## nitrogen dangling bond with three Ga neighbours plus an added H atom, near the interface of a HfO2 on GaN(0001) stack, 1.2 Å deep in GaN, interface 2, N-face (000-1) GaN/HfO2
HSE results
remark: one site in one model; a lower structure may be missing; not checked against measurements
binding energy (positive if bound) relative to interstitial H 5.1 Å into the GaN (Fermi level at the VBM of GaN): 1.14 eV
binding energy (positive if bound) relative to interstitial H 5.1 Å into the GaN (Fermi level at mid-gap of GaN): 1.86 eV
binding energy (positive if bound) relative to interstitial H 5.1 Å into the GaN (Fermi level at the CBM of GaN): 1.52 eV